amorphous SiO2 with 4.1 OH per nm², reaction O-H* + SiH(NMe2)3 → O-SiH(NMe2)2* + HNMe2 (SiH(NMe2)3 = tris(dimethylamino)silane) at a full inhibitor layer of (dimethylamino)trimethylsilane (bound by SiMe3(NMe2) + H* → SiC3H9* + C2H7N; 2.8 per nm²), less one molecule per cell,, 1.45 nm² cell / ωB97M-V//r2SCAN+rVV10 (remark: not checked against measurements; a higher saddle may lie on the way; an unconfirmed saddle; one patch of a glass that a learned potential made; the slab has a lower form) / ETS relative to the separated reactants 0.09 eV / transition-state energy relative to the adsorbed state 0.89 eV / ETS(inhibited) − ETS(uninhibited), each at its best site 0.76 eV
wurtzite BeO [P63mc], C migration by the interstitial mechanism, path: the lowest for long-range travel, charge -2 / HSE06 (remark: a rival form or path lies close; not checked against measurements) / activation volume for migration (positive when the barrier increases with pressure) 0.9 Å^3 / biaxial strain sensitivity of the activation energy for migration, (001) plane, tension positive 27 meV/% / min. dE_m/dε over orientations (uniaxial stress ∥ [100], tensile ε > 0) -73 meV/% / maximum strain derivative of the migration barrier over orientations, uniaxial stress along [100] (tensile strain positive) 135 meV/%
ZrTi2Ni9 [R-3m], after r2SCAN structural relaxation / LAK / Sharvin conductance per unit area through the (0001) plane 0.187 ×10¹⁵ S/m² / Sharvin conductance per unit area through the (10-10) plane 0.112 ×10¹⁵ S/m² / Sharvin conductance per unit area through the (11-20) plane 0.110 ×10¹⁵ S/m² / Sharvin conductance per unit area through the (10-11) plane 0.118 ×10¹⁵ S/m²
gaseous CI4, name: tetraiodomethane / ωB97M-V without VV10//ωB97X-D3(BJ) (remark: not checked against measurements) / α_iso (static, electronic) 21.7 Å^3